First-principles data

formula & system & theory & d_min(Rh_ads-Rh_surf) [Å] & shortest C-Rh distance (adsorbate C, surface Rh) [Å] & shortest O-Rh distance (adsorbate O, surface Rh) [Å] & largest C-C bond length inside the adsorbate [Å] & Rh–O bond distance in the adsorbate [Å] & largest C-O bond length inside the adsorbate [Å] \\
\hline
Rh(acac)(CO)2 adsorbed on Rh(211) precovered with 5.6 CH3 per nm² & 1.78 nm² cell, acac: acetylacetonate & rev-vdW-DF2 & 2.67 & 1.97 & 2.01 & 1.51 & 2.20 & 1.32 \\